Computed values

Q: What does PBEsol give for a perovskite cell of 4 SrTiO<sub>3</sub> units with 1 of its titanium atoms replaced by hafnium ((111) film, -2% epitaxial strain, P1 phase, pseudocubic setting a ≤ b ≤ c) (remark: the same calculation in PBEsol on the r2SCAN+rVV10 structure missed its lab check; for one orientation of the dopants)?
A: The a-axis high-frequency permittivity ε<sub>∞</sub> is 5.68, the high-frequency relative permittivity ε<sub>∞</sub> in the b direction is 5.71 and the clamped-ion dielectric constant in the c direction is 5.58.

Task: estimate the PBEsol result for RP Sr<sub>2</sub>TiO<sub>4</sub> ((001)-oriented film under -2% biaxial strain, space group I4/mmm, axes of the ideal Ruddlesden-Popper cell with a ≤ b) (remark: the same calculation in PBEsol on the r2SCAN+rVV10 structure missed its lab check).
Answer: a-axis high-frequency permittivity ε<sub>∞</sub> 5.20, high-frequency relative permittivity ε<sub>∞</sub> in the b direction 5.20 and clamped-ion dielectric constant in the c direction 4.80

Q: What does PBEsol give for LaScO<sub>3</sub> (perovskite) (coherently strained (111) film, biaxial ε<sub>∥</sub> = -2%, P21/c symmetry, referred to pseudocubic axes with c ≥ b ≥ a) (remark: the same calculation in PBEsol on the r2SCAN+rVV10 structure missed its lab check)?
A: The a-axis high-frequency permittivity ε<sub>∞</sub> is 4.99, the high-frequency relative permittivity ε<sub>∞</sub> in the b direction is 5.15 and the clamped-ion dielectric constant in the c direction is 5.15.

Task: estimate the PBEsol on r2SCAN+rVV10 geometries result for oxygen-deficient Bi-doped rutile TiO<sub>2</sub> (2 Ti-site Bi and 1 O vacancy in 16 f.u.) (energetically most favorable arrangement found, stress-free monoclinic cell (Cm), referred to ideal rutile axes with a ≤ b) (remark: this method missed its lab check; the rutile cell can't hold a distortion that may lower it).
Answer: a-axis high-frequency permittivity ε<sub>∞</sub> 7.23, high-frequency relative permittivity ε<sub>∞</sub> in the b direction 7.23 and clamped-ion dielectric constant in the c direction 8.41

Q: What does PBEsol give for a perovskite cell of 8 BaTiO<sub>3</sub> units with 4 of its titanium atoms replaced by zirconium (single SQS, fully relaxed, space group Cc, pseudocubic a ≤ b ≤ c) (remark: the same calculation in PBEsol on the r2SCAN+rVV10 structure missed its lab check)?
A: The a-axis high-frequency permittivity ε<sub>∞</sub> is 5.36, the high-frequency relative permittivity ε<sub>∞</sub> in the b direction is 5.33 and the clamped-ion dielectric constant in the c direction is 5.33.

Q: What does PBEsol on r2SCAN+rVV10 geometries give for a periodic (101) heterostructure of rutile-structured TiO<sub>2</sub> and SiO<sub>2</sub> (alternating 1 and 1 cation layers, zero stress, space group P21, axes of the ideal rutile cell) (remark: this method missed its lab check)?
A: The a-axis high-frequency permittivity ε<sub>∞</sub> is 5.57, the high-frequency relative permittivity ε<sub>∞</sub> in the b direction is 5.60 and the clamped-ion dielectric constant in the c direction is 6.32.

Task: estimate the PBEsol result for TiO<sub>2</sub> in the rutile structure with Ta on 1 of the Ti sites and N on 1 of the O sites in 16 formula units (energetically most favorable arrangement found, stress-free monoclinic cell (Cm), referred to ideal rutile axes with a ≤ b) (remark: the same calculation in PBEsol on the r2SCAN+rVV10 structure missed its lab check).
Answer: a-axis high-frequency permittivity ε<sub>∞</sub> 7.28, high-frequency relative permittivity ε<sub>∞</sub> in the b direction 7.28 and clamped-ion dielectric constant in the c direction 8.74

Q: What does LDA give for Be-doped rock-salt MgO (2 Be replacing Mg in 16 formula units) (single SQS, (111) film under +2% biaxial strain, space group P1, pseudocubic axes a ≤ b ≤ c) (remark: the same calculation in PBEsol on the r2SCAN+rVV10 structure missed its lab check)?
A: The a-axis high-frequency permittivity ε<sub>∞</sub> is 3.16, the high-frequency relative permittivity ε<sub>∞</sub> in the b direction is 3.16 and the clamped-ion dielectric constant in the c direction is 3.18.

Q: What does PBEsol give for oxygen-deficient Al-doped rutile TiO<sub>2</sub> (2 Ti-site Al and 1 O vacancy in 16 f.u.) (min-energy config. found, (101) film, 50% of full strain to RuO<sub>2</sub> lattice, SG P1, ideal rutile axes) (remark: the same calculation in PBEsol on the r2SCAN+rVV10 structure missed its lab check; the rutile cell can't hold a distortion that may lower it; for one orientation of the dopants)?
A: The a-axis high-frequency permittivity ε<sub>∞</sub> is 6.26, the high-frequency relative permittivity ε<sub>∞</sub> in the b direction is 6.17 and the clamped-ion dielectric constant in the c direction is 7.61.

Task: estimate the LDA result for SrTiO<sub>3</sub> (perovskite) ((111) film clamped to the lattice of LaNiO3, space group C2/m, pseudocubic axes a ≤ b ≤ c) (remark: the same calculation in PBEsol on the r2SCAN+rVV10 structure missed its lab check).
Answer: a-axis high-frequency permittivity ε<sub>∞</sub> 6.27, high-frequency relative permittivity ε<sub>∞</sub> in the b direction 6.37 and clamped-ion dielectric constant in the c direction 6.37

Q: What does PBEsol give for defective SrTiO<sub>3</sub> (perovskite, 8 f.u. cell, 1 Sr vacancy + 1 O vacancy) (lowest-energy configuration found, zero stress, space group Cm, pseudocubic axes with a ≤ b ≤ c) (remark: the same calculation in PBEsol on the r2SCAN+rVV10 structure missed its lab check)?
A: The a-axis high-frequency permittivity ε<sub>∞</sub> is 5.92, the high-frequency relative permittivity ε<sub>∞</sub> in the b direction is 5.92 and the clamped-ion dielectric constant in the c direction is 5.80.

Q: What does PBEsol give for perovskite SrTiO3 with 1 Zr for Ti in 4 formula units ((001) film clamped to the lattice of SrVO3, space group P4, pseudocubic axes a ≤ b) (remark: the same calculation in PBEsol on the r2SCAN+rVV10 structure missed its lab check; for one orientation of the dopants)?
A: The a-axis high-frequency permittivity ε<sub>∞</sub> is 5.73, the high-frequency relative permittivity ε<sub>∞</sub> in the b direction is 5.73 and the clamped-ion dielectric constant in the c direction is 5.30.